Computed values

r2SCAN+rVV10 run on amorphous SiO2 with 4.1 OH per nm², O atom (in C4H10AlO; bonded to C and Al; accepting 2 H bonds from O) of the adsorbed product of the step O-H* + AlMe2(OiPr) → O-AlMe(OiPr)* + CH4, coverage 0.69 per nm² (remark: one small patch, and a learned potential made the glass; the surface is metastable, as it has a lower form; the product may have lower forms) finished: oxygen–carbon bond length = 1.46 Å, oxygen–aluminum bond length = 1.78 Å, length of the shortest hydrogen bond accepted from O (H to acceptor) = 1.63 Å, Δz above the uppermost heavy atom of the adsorbate-free surface = 0.8 Å
r2SCAN+rVV10 run on clean m-HfO2(001), O atom (bonded to C; 3.7 Å above the adsorbate-free surface's top heavy atom) of intact adsorbed Mo(CO)6, θ = 0.95 nm⁻² (remark: the surface is metastable, as it has a lower form; a bond of the surface opens) finished: oxygen–carbon bond length = 1.14 Å